DFT results

Q: What does optB88-vdW give for MgSr₂TeO₆ in P4/mmm (P4/mmm-type order, 33% pairs of dissimilar atoms) (remark: doubtful: it includes the strain energy of another functional's geometry)?
A: The energy relative to the ordered Fm-3m structure is 213.1 meV atom⁻¹.

Task: estimate the MACE-MPA-0+D3(BJ) (machine-learned potential) result for 2H-WSe2 in P63/mmc (+3% biaxial strain in the (0001) plane).
Answer: energy relative to the unstrained structure 23.52 meV atom⁻¹ and mean biaxial stress (tension positive) 5.854 GPa

Q: What does DFT-LDA give for a sheet of In2Te3 (+1.5% biaxial strain in its plane)?
A: The theoretical energy band gap is 0.00 eV.

Task: estimate the DFT (PBEsol) result for ZrNbTi₂Si₄ in Pmm2.
Answer: electronic DOS in a window of about ±0.2 eV centered on the Fermi energy 0.553 states/eV per atom